DFT (r2SCAN) run on S segregated at the Σ9 (114)[1-10] symmetric tilt grain boundary in fcc Cu, on the Cu site under the strongest compression, 1 solute/1.08 nm² (remark: this method missed its lab check) finished: energy of the segregated solute minus that of the solute on a substitutional site in bulk Cu = -0.27 eV